DFT results

At the r²SCAN level, Ho(OH)3 (P63/m) shows a modulus of the hydrogen nuclear quadrupole coupling e²Qq/h of 0.311 MHz and a highest H NQR frequency of 0.234 MHz.